Simulation summary

Compound  Case  Functional  Remark  Base-10 logarithm of the equilibrium fractional coverage of the intact adsorbate at 250 °C, without reactions
amorphous HfO2 with 6.7 OH/nm²  tetrakis(dimethylamido)hafnium adsorbed on a full inhibitor layer of butyl(dimethylamino)dimethylsilane (bound by SiMe2(nBu)(NMe2) + H* → SiC6H15* + C2H7N; 2.5 per nm²), less one molecule per cell,, 10 Pa gas pressure, 1.19 nm² cell  transition-state theory on r2SCAN+rVV10  not checked against measurements; one patch of a glass that a learned potential made; with estimated vibrations  -13.6
bare TiN(100) surface  Mo(CO)6 adsorbed on a full inhibitor layer of pyrrole (bound by pyrrole → C4H4N* + ½ H2; 3.9 per nm²), 10 Pa gas pressure, 1.78 nm² cell  transition-state theory on rev-vdW-DF2//r2SCAN+rVV10  not checked against measurements; the inhibitors move aside, over an unknown barrier; with estimated vibrations  -11.5